DFT results

Compound; Symmetry; Case; Method; Result; lab value
rhombohedral lithium niobium bismuth oxide (Li2NbBiO6); R-3, rhombohedral; -; optPBE-vdW; formation energy -2.08 eV atom⁻¹; -
HgSnS; P3m1; -; MS0; formation energy -0.19 eV atom⁻¹; -
rhombohedral In3GaTe2Se2; R3m, rhombohedral; +1.5% [1-100]/[11-20] shear strain; rVV10; "strain energy per atom 0.422 meV atom⁻¹; shear stress 0.278 GPa"; -
AuInSn; R-3m; -; r²SCAN; B_0 73 GPa; -
MgPt5As; P4/mmm; -; r²SCAN; volume per atom 15.9 Å^3/atom; -
orthorhombic Ta-Nb-Ni compound TaNbNi; Ima2, orthorhombic; -; HISS; computed bandgap 0.00 eV; -
Au2SbTe; P-6m2; on the lattice of Cu2SbTe; WC; average DOS within approximately ±0.2 eV of the Fermi level 0.319 states/eV per atom; -
Y2CuAu; Fm-3m; -; rSCAN; formation energy -0.58 eV atom⁻¹; -
monoclinic silver lead bromide (Ag2PbBr4); C2/m, monoclinic; (010) biaxial strain, ε = +0.75%; RS-DDH; computed direct band gap 4.234 eV; -
Ca3WO6; C2/m; -; GGA-PBEsol; elastic-constant Debye temperature T_D 469.1 K; -
hexagonal GaBNAs; P-6m2, hexagonal; -; r2SCAN+rVV10; volume per atom 16.0 Å^3/atom; -
triclinic indium gallium selenide (InGaSe2); P-1, triclinic; -; r2SCAN0; volume per atom 28.0 Å^3/atom; -
monoclinic BaCoS2O8; C2/m, monoclinic; -; GGA-PBEsol; magnetic moment per atom 0.25 μ_B/atom; -
Ga4B3As7; R3m; -; GGA-PBEsol; "lowest q = 0 optical phonon frequency ν_opt (minus sign if imaginary) 40.39 cm-1; Tr(κ_L)/3 at room temperature 28.10 W m⁻¹ K⁻¹; lattice thermal conductivity perpendicular to the c axis at room temperature 31.57 W m⁻¹ K⁻¹; phonon thermal conductivity along the c-axis at room temperature 21.15 W m⁻¹ K⁻¹; isotopically pure lattice thermal conductivity κ_pure at room temperature, averaged over x, y and z 28.85 W m⁻¹ K⁻¹"; -
NaCl-type SrO; -; +2.25% uniaxial deformation along [001]; SCAN; computed bandgap 3.75 eV; unstrained SrO (Fm-3m): band gap = 5.7 eV
orthorhombic InGa2NAs2; Imm2, orthorhombic; -; AM05; average DOS within approximately ±0.2 eV of the Fermi level 0.078 states/eV per atom; -